Simulation summary

- α-cristobalite SiO2(101) with 4.9 single silanols per nm², reaction O-AlEt2* + OH → O-AlEt(OH)* + Et (ligand's substitution by a radical; following O-H* + AlEt3 → O-AlEt2* + C2H6; the grafted Al is bonded to one O and one OH of the surface), 1.63 nm² cell: r²SCAN+rVV10 r(Al-O), bond formed, in the product geometry 1.76 Å
- hydroxylated monoclinic HfO2(001), with 7.6 bridging OH per nm², reaction O-H* + AlEt3 → O-AlEt2* + C2H6 (first ligand exchange), calculated in a cell of 1.06 square nanometers: r²SCAN+rVV10 length of the new aluminum–oxygen bond in the reaction product 1.82 Å